At the r2SCAN level, Sr2AlSbO5 (P21/c) shows a net spin moment of 0.00 μB per atom. At the r2SCAN level, CrGa4Ge (P4/mmm, no. 123) shows a net spin moment of 0.00 μB per atom. According to r2SCAN, Mn2FeN2 (I4/mmm, no. 139) has a net spin moment of 0.00 μB per atom. At the r2SCAN level, Zr7C2 (C2/m) shows a net spin moment of 0.00 μB per atom. According to r2SCAN, Mn6SiB2 (P-6) has a net spin moment of 0.67 μB per atom. According to r²SCANh, K2Ga2Te3 (R32, no. 155) has a net spin moment of 0.00 μB per atom. According to r2SCAN, ReMn2GeC (P4/mmm, no. 123) has a net spin moment of 0.00 μB per atom. According to r²SCAN+rVV10, RuIrSe4 (Pmn2_1, no. 31) has a net spin moment of 0.00 μB per atom. According to r²SCAN+U, TaVO4 (I4_1md, no. 109) has a net spin moment of 0.33 μB per atom. According to HSE06, LiNd2OsO6 (P21/c) (remark: 4f moments left out) has a net spin moment of 0.00 μB per atom. According to r2SCAN, Sc2MoN4 (Fd-3m, no. 227) has a net spin moment of 0.00 μB per atom. According to r2SCAN, BC3N (R-3m) has a net spin moment of 0.00 μB per atom. At the HSE06+D3 level, Bi2SiS5 (P-1) shows a net spin moment of 0.00 μB per atom. According to r²SCAN+rVV10, BaFe2GeSe6 (P1, no. 1) has a net spin moment of 0.00 μB per atom. At the r²SCAN+rVV10 level, Ge3SiTe5 (P-3, no. 147) shows a net spin moment of 0.00 μB per atom. According to r2SCAN, Hf2NbO6 (P21/c) (remark: the magnetic order is undecided) has a net spin moment of 0.11 μB per atom.